Calculations on the reaction O-H* + AlHMe2 → O-AlHMe* + CH4 (AlHMe2 = hydridodimethylaluminium) at a full inhibitor layer of (dimethylamino)trimethylsilane (bound by SiMe3(NMe2) + H* → SiC3H9* + C2H7N; 0.7 per nm²) on methylated amorphous SiO2 with 2.8 × 10¹⁴ Si-CH3/cm² and 1.4 × 10¹⁴ OH/cm² (SiOCH model) (A = 1.45 nm² per cell) with r²SCAN+rVV10 (remark: not checked against measurements; one patch of a glass that a learned potential made; the slab may have a lower form) yield a transition-state energy relative to the separated reactants of 0.55 eV, an activation barrier from the adsorbed state of 1.44 eV, a change in transition-state energy due to the inhibitor (inhibited − uninhibited, most favorable site on each) of 1.16 eV, an energy change of reaction from isolated reactants to adsorbed products of -1.58 eV and a ΔE_rxn (separated reactants → separated products) of -1.24 eV.
Calculations on the reaction HfCl4 → HfCl3* + Cl* on amorphous HfO2 with 6.7 F per nm² (1.19 nm² cell) with r²SCAN+rVV10 (remark: this method missed its lab check on barriers; a lower path may exist; an unconfirmed saddle; one patch of a glass that a learned potential made; the saddle may be that of another motion; the slab has a lower form) yield a transition-state energy relative to the separated reactants of -1.43 eV.
With rev-vdW-DF2//r²SCAN+rVV10, we obtain for the reaction [C4H9S]* + Ru(EtCp)2 → EtCp* + [C4H9S]Ru(EtCp) (Ru(EtCp)2 = bis(ethylcyclopentadienyl)ruthenium) at a full inhibitor layer of butanethiol (bound by BuSH → C4H9S* + ½ H2; 5.9 per nm²), less one molecule per cell, on bare copper(100) (A = 1.01 nm² per cell) (remark: not checked against measurements; a higher saddle may lie on the way; an inhibitor lifts off the surface, over an unknown barrier; from a constrained structure, not a true saddle; includes a rearrangement of the surface; the reference layer relaxed to a lower form; the top may be a constrained point on the way into the layer) a transition-state energy relative to the separated reactants of 2.85 eV.
With rev-vdW-DF2//r²SCAN+rVV10, we obtain for the reaction [C4H9S]* + Mo(PhEt)2 → [C4H9S]Mo(PhEt)* + PhEt (Mo(PhEt)2 = bis(ethylbenzene)molybdenum) at a full inhibitor layer of butanethiol (bound by BuSH → C4H9S* + ½ H2; 6.1 per nm²) on bare tungsten(110) (A = 1.48 nm² per cell) (remark: not checked against measurements; a structure isn't fully relaxed; from a constrained structure, not a true saddle; its electronic state is in doubt) a transition-state energy relative to the separated reactants of 9.59 eV.